First-principles data

According to rev-vdW-DF2, CH₃CCHC_ads on ruthenium (101̄5) has a net Bader charge on the adsorbate of -0.75 e, a work function change on adsorption (one adsorbate per 1.35 nm²) of -0.28 eV and a highest harmonic wavenumber of the adsorbate of 3013 cm-1.
According to rev-vdW-DF2, MoCl5 adsorbed on Mo(110) precovered with 5.3 NH per nm² (1.12 nm² cell) (remark: the layer rearranges into a higher form than its reference, and a lower one may exist; an adsorbed state may be short-lived; it may split as it lands) has a net Bader charge on the adsorbate of -1.87 e, a work function change on adsorption of 1.32 eV and a highest harmonic wavenumber of the adsorbate of 325 cm-1.